| Formula | Space group | Case | Functional | Remark | Result |
|---|---|---|---|---|---|
| Ba3Sr3As4P2 | P-62m | - | HSE06+SOC | - | a-axis electrical conductivity per relaxation time σ/τ of the undoped material at 600 K 0.00037 ×10¹⁸ per Ω m s; a-axis electrical conductivity per relaxation time σ/τ of the undoped material at 900 K 0.011 ×10¹⁸ per Ω m s; undoped conductivity σ along lattice vector c divided by scattering time τ at 600 K 0.0022 ×10¹⁸ per Ω m s; undoped conductivity σ along lattice vector c divided by scattering time τ at 900 K 0.077 ×10¹⁸ per Ω m s |
| YPaSe4 | C2/m | - | r2SCAN+rVV10 | without LO-TO splitting | ω_max(Γ) 219 1/cm |
| Sr2CaP2 (strontium calcium phosphide) | Cmc2_1 | - | r2SCAN and r2SCAN+rVV10 | - | static ε_r 14.4 |
| Bi5CuS8 (bismuth copper sulfide) | C2 | - | HSE06+SOC | - | electrical conductivity divided by relaxation time (undoped, third-best conducting axis, 300 K) 0.00096 ×10¹⁸ per Ω m s; electrical conductivity divided by relaxation time (undoped, third-best conducting axis, 600 K) 0.045 ×10¹⁸ per Ω m s; electrical conductivity divided by relaxation time (undoped, third-best conducting axis, 900 K) 0.17 ×10¹⁸ per Ω m s |
| KOsF6 | R-3 | - | r2SCAN | - | K root mean square displacement (1D RMSD) at 298 K 0.161 Å; Os root mean square displacement (1D RMSD) at 298 K 0.121 Å; F root mean square displacement (1D RMSD) at 298 K 0.169 Å |
| SnSiP3 | Pnma | - | r2SCAN+SOC | The undoped crystal's own electrons and holes change the coefficient by 10 μV/K or more up to 10²¹ per cm³ at 300 K, up to 10²¹ at 600 K and up to 10²¹ at 900 K, and the second set's often at heavier doping and lower temperature too. Those values, of which some even have their sign reversed, hang on the overlap, and on giving electrons and holes the same relaxation time. r2SCAN can close a real gap. HSE06 gives these bands no gap | 300 K conductivity-to-relaxation-time ratio (undoped) 190 ×10¹⁸ per Ω m s; 600 K conductivity-to-relaxation-time ratio (undoped) 190 ×10¹⁸ per Ω m s; 900 K conductivity-to-relaxation-time ratio (undoped) 190 ×10¹⁸ per Ω m s |
| RbTbCdTe3 (rubidium terbium cadmium telluride) | Cmcm | 300 K | r2SCAN+rVV10 | - | κ_L,a 1.6 W m⁻¹ K⁻¹; b-axis lattice thermal conductivity 0.39 W m⁻¹ K⁻¹; phonon thermal conductivity parallel to c 0.99 W m⁻¹ K⁻¹ |
| HfVSi (hafnium vanadium silicide) | P4/nmm | - | r2SCAN | - | unscreened plasma frequency 3.9 eV; Fermi velocity v_F (rms) 0.49 ×10⁶ m/s; D(E_F) including both spins 0.37 per eV per atom; electron-phonon coupling strength 0.19; transport e-ph coupling strength (λ_tr) 0.21; phonon energy ħω where cumulative λ_tr(ω) reaches λ_tr/2 28 meV |
| Sr3Ga4O9 | P-1 | at 300 K | r2SCAN | - | κ_L,a 1.9 W m⁻¹ K⁻¹; b-axis lattice thermal conductivity 2.4 W m⁻¹ K⁻¹; phonon thermal conductivity parallel to c 2.3 W m⁻¹ K⁻¹ |
| alpha-Na3PS4 | - | - | r2SCAN | - | Na root mean square displacement (1D RMSD) at 0 K 0.082 Å; P root mean square displacement (1D RMSD) at 0 K 0.050 Å; S root mean square displacement (1D RMSD) at 0 K 0.060 Å |
| AgInSbSe4 | Imma | 300 K | r2SCAN+rVV10 | - | 3rd-order/2nd-order force ratio in percent for thermal displacements with classical statistics 22; percentage contribution of four-phonon processes to the scattering of heat-carrying phonons 13; off-diagonal contribution to lattice thermal conductivity in percent 21 |
| Dy2Sn2O7 (dysprosium tin oxide) | Fd-3m | 300 K | r2SCAN | - | phonon thermal conductivity (κ_ph) 3.6 W m⁻¹ K⁻¹; lattice contribution to thermal conductivity in the isotopically pure limit 3.7 W m⁻¹ K⁻¹; polycrystalline lattice thermal conductivity (100 nm grain size) 2.3 W m⁻¹ K⁻¹; phononic thermal diffusivity 1.4 mm²/s; C_V per unit volume 2.53 MJ/(m³ K); heat-capacity-weighted mean anharmonic linewidth relative to frequency (%) 3.7 |